Computed values

With DFT-PBE, we obtain for HoFe3Si7 in R-3c a unit cell dimension a of 7.341 Å and a lattice constant c of 19.13 Å.

With DFT-PBE, we obtain for MgZnO2 in R-3m (+2.4% uniaxial strain along [0001], other dimensions held) a m<sub>h</sub>* (harmonic average over directions) of 1.093 mₑ, an energy relative to the unstrained structure of 4.939 meV per atom and a uniaxial normal stress (compression negative) of 7.008 GPa.

With GFN1-xTB (tight binding), we obtain for Mo3ReS8 in Pmm2 (+1.5% uniaxial strain along [100]) (remark: doubtful: it relaxed to a cell whose proportions differ from the given one's by over 8%) an average volume per atom of 18 A^3/atom.

Calculations on ordered Ge<sub>0.25</sub>Si<sub>0.75</sub> in R3m (ε<sub>biax</sub> = -1.5% in the (0001) plane) with DFT-PBEsol yield a unit cell dimension a of 3.822 Å, a lattice constant c of 19.12 Å, a mass density of 3.231 g/cm³, an average distance from each atom to its closest neighbor of 2.349 Å, a shortest center-to-vertex distance in the Si coordination polyhedron of 2.343 Å and a longest Si–neighbour distance in the first coordination sphere of 2.397 Å.